Within PBE+D3(BJ), a two-dimensional structure of MoW2S3Se3 (Cm) (1-layer) is found to have a cleaving energy of 0.5 J m-2.

A two-dimensional structure of Bi3SbSe2Te4 (Cm) (2 ML) was studied in PBE+D3(BJ), where its cleaving energy equals 0.5 J m-2.

Within PBE+D3(BJ), a two-dimensional structure of Hf2ZrS6 (hafnium zirconium sulfide) (C2/m) (2 ML) is found to have a cleaving energy of 0.4 J m-2.

A sheet of Mo2S3Se (C2/m) (2 layers) was studied in PBE+D3(BJ), where its cleaving energy equals 0.6 J m-2.